Simulation summary

| crystal | symmetry | case | theory | remark | result | lab value |
|---|---|---|---|---|---|---|
| amorphous Ta2O5 surface with an OH density of 4.7 nm⁻² | - | bis(ethylcyclopentadienyl)ruthenium adsorbed on a full inhibitor layer of butanethiol (bound by BuSH + OH* → C4H9S* + H2O; 3.1 per nm²), less one molecule per cell,, cell footprint 1.27 nm², gas pressure set to 10 Pa | transition-state theory on ωB97M-V//r²SCAN+rVV10 | not checked against measurements; one patch of a glass that a learned potential made; the slab has a lower form; with estimated vibrations | lg θeq for molecular adsorption at 250 °C, with no reactions considered -0.4 | - |
| nickel monosilicide(001) | Pnma | outer planes as cut: Ni/Ni/Si/Si at depths of 0.0/0.7/1.3/2.2 Å, axes: 5.2 × 3.4 × 5.6 Å | r²SCAN+rVV10//rev-vdW-DF2 | not checked against measurements | workfunction 4.2 eV | NiSi (Pnma): work function 4.84 eV (approximate value) |
| Au_4/Gr | - | lowest-energy geometry found, no chemical reaction with the support | r²SCAN+rVV10 | this method missed its lab check | −E_form per atom of the adsorbed cluster, relative to isolated adatoms (positive = stable) 1.53 eV; ΔE for detaching one adatom to infinite separation on the surface 2.46 eV; E_f/atom, referenced to the bulk metal 1.78 eV; mean adsorption energy per atom relative to free atoms (positive = exothermic) 2.03 eV; energy required to break up into separate 2- and 2-atom clusters on the surface 1.26 eV | - |
| Al(tBu)3 adsorbed on hydroxylated α-Al2O3(0001), with 15.3 bridging OH per nm² | - | non-dissociative adsorption, θ = 0.73 nm⁻² | HSE06-D3//r²SCAN+rVV10 | not checked against measurements; a bond of the surface opens | adsorption energy, defined as E(adsorbate/surface) − E(surface) − E(free adsorbate) -1.04 eV | - |
| rhodium | Fm-3m | freestanding 0.67-nm-thick (110)-oriented thin film, slab of 5 atomic layers, ordered N adlayer (9.8 atoms/nm²) on the top surface, 300 K, transport along [001] | RPBE on rescaled r²SCAN geometries | not checked against measurements; functionals differ widely on its moments | ballistic conductance per width G/W at -0.2 eV relative to the Fermi level 8.42 G₀/nm; ballistic conductance per width G/W at -0.1 eV relative to the Fermi level 9.99 G₀/nm; ballistic conductance per width G/W at +0.1 eV relative to the Fermi level 11.0 G₀/nm; ballistic conductance per width G/W at +0.2 eV relative to the Fermi level 9.58 G₀/nm | - |
| P21/c monoclinic Hf0.5Zr0.5O2 with cation-site Al (12.5%) and anion-site F (6.25%) | - | σ = 0, single SQS configuration, Hf14Zr14Al4O60F4 | HSE06 on r²SCAN+rVV10 geometries | not checked against measurements; a more distorted form of the stress-free polar phase is lower | energy relative to the polar orthorhombic Pca2_1 phase -69.3 meV per formula unit | - |
| gaseous VOCl3 | - | name: trichlorooxovanadium | binary-encounter-Bethe (BEB) theory on Hartree-Fock orbitals with an ωB97M-V threshold | not checked against measurements; Hartree-Fock's electronic state may differ from DFT's | ⟨σ_ion v⟩ for Maxwellian electrons at kT_e = 2 eV 1.1e-16 m³/s; ⟨σ_ion v⟩ for Maxwellian electrons at kT_e = 3 eV 1.4e-15 m³/s; ⟨σ_ion v⟩ for Maxwellian electrons at kT_e = 5 eV 1.2e-14 m³/s; ⟨σ_ion v⟩ for Maxwellian electrons at kT_e = 10 eV 7.4e-14 m³/s | - |
| initially bare bixbyite In2O3(111), after adsorbing 6.8 HCl per nm² | - | 1.78 nm² cell | RPBE//r²SCAN+rVV10 | a rebuilt layer, which a real surface needn't reach | vacuum level offset between the modified and unmodified surfaces (modified minus unmodified), referenced to the bulk-like region of the slab 1.45 eV | - |
| single interstitial Mo atom in a-HfSiO4 | - | defect charge 0, energetically preferred site of each cell, arithmetic mean over cells | DD-PBE0 on r²SCAN geometries | not checked against measurements; a learned potential made the glass; charge or spin leaves the guest in some cells | solution energy relative to a free Mo atom -1.47 eV | - |
| Ru at the coincidence interface of Cu(111) with Ru(0001) | - | one solute atom per 0.72 nm², matched at 13:12 surface cells, rotated by 16.1°, Ru strained by -2.7% and -2.7% | r2SCAN | not checked against measurements; an idealized interface, with no sites tried inside the Ru; the conductor would break within itself first | surface segregation energy E_seg^surf relative to substitution in bulk Cu, solute on the Cu fracture surface (negative if bound) 0.12 eV | - |
| O-deficient, Ba-doped monoclinic Hf0.5Zr0.5O2 (P21/c), 9.38% of cation sites holding Ba and 4.69% of O sites empty for charge neutrality | - | σ = 0, single SQS configuration, Zr15Hf14Ba3O61 | r²SCAN+rVV10 | - | mean Bader charge on Ba atoms 1.55 e; mean Bader charge on Hf atoms 2.70 e; mean Bader charge on Zr atoms 2.67 e; mean Bader charge on O atoms -1.35 e | - |
| c-silicon | - | Mo_Si center, RTA at 300 K, 1×10^20 uncharged defects per cm³, each with 2 unpaired electrons | HSE06 (partly with r²SCAN force constants) + T-matrix and Boltzmann transport | the same calculation in r2SCAN missed its lab check; leaves out scattering by the defect's spin or reorientation; from a small supercell, whose images affect the defect strongly | cut-off frequency below which phonon modes account for 50% of the lattice heat conduction 1.5 THz; phonon mean free path Λ corresponding to a normalized cumulative thermal conductivity of 50% 1200 nm | - |